DFT results

| crystal | symmetry | system | functional | remark | E_f [eV per atom] |
|---|---|---|---|---|---|
| HfZrSn | P4/nmm | - | OFR2 | doubtful: it includes the strain energy of another functional's geometry | -0.44 |
| Ag6Cu | R-3 | - | r2SCAN+SOC | doubtful: it includes the strain energy of another functional's geometry | 0.05 |
| Bi2In2Te5S | Pm | - | LDA | - | -0.27 |
| ScIn3Al4N8 | P3m1 | - | r²SCAN | - | -1.00 |
| LaNb2Al4 | I4/mmm | - | GGA-PBEsol | - | -0.36 |
| Nb3W2Mo3 | P-1 | - | r²SCAN | - | -0.12 |
| Cd2Hg8Se3S5Te2 | C2 | - | GGA-PBEsol | - | -0.25 |
| CaPdSnGe | Cmc21 | - | SOGGA | doubtful: it includes the strain energy of another functional's geometry | -0.69 |
| Ca2Au3InAl2Ga2 | I212121 | - | r²SCAN | - | -0.59 |
| NiRhAgCu3 | I4/mmm | - | GGA-PBEsol | - | 0.12 |
| ZrTi3N2 | Amm2 | - | HSE06 | doubtful: it includes the strain energy of another functional's geometry | -1.36 |
| Nb5Se2 | I4/mmm | - | r²SCAN | doubtful: it includes the strain energy of another functional's geometry | -0.52 |
| Sc4Sb4SeS3 | I4mm | - | GGA-PBEsol | - | -1.12 |
| Mn4Ir3PtSn4 | P-43m | - | r²SCAN | not the ground state | -0.35 |
| Lu3ScCS3 | Amm2 | - | r²SCAN | - | -1.87 |
| BaSrCaLaTe4 | P2/m | - | HSE06 | - | -1.87 |
| Pd8AgTe2 | C2/m | - | r²SCAN | - | -0.21 |
| RuCu2Al6 | P-3m1 | - | r²SCAN | - | -0.26 |
| TlCdSbCl6 | P312 | - | r²SCAN | - | -1.15 |
| MgCdRh8Zn4Ge2 | I4/mmm | - | BEEF-vdW | doubtful: it includes the strain energy of another functional's geometry | -0.45 |
| La3IrNi2Zn3 | P-62m | - | GGA-PBEsol | - | -0.40 |
| TaRh | P4/nmm | - | r²SCAN | - | -0.45 |
| Nb5Ru6Pd | Immm | - | r2SCAN+SOC | doubtful: it includes the strain energy of another functional's geometry | -0.28 |
| Sc3PdNi2 | P4/mmm | - | r2SCAN+rVV10 | - | -0.63 |
| Mg2ScSn3 | Cmmm | - | r²SCAN | - | -0.29 |
| Sr2GeS4 | Fddd | - | PET-OMat-S (machine-learned potential) | - | -1.40 |
| Rb2CdF4 | I4/mmm | - | r2SCAN+rVV10 | - | -2.80 |
| In2SeS | P63mc | sheet, 1 layer | PBEsol+D3(BJ) | doubtful: it includes the strain energy of another functional's geometry | -0.41 |
| W2OsTe4 | P-1 | - | GGA-PBEsol | - | -0.10 |
| Ba2Sr2HfSnS8 | Pm | - | HSE06 | - | -1.78 |
| RuSnPb | Ima2 | - | r²SCAN | - | 0.08 |
| TaW2S4Se2 | Cm | - | HSE06+D3(BJ) | doubtful: it includes the strain energy of another functional's geometry | -0.95 |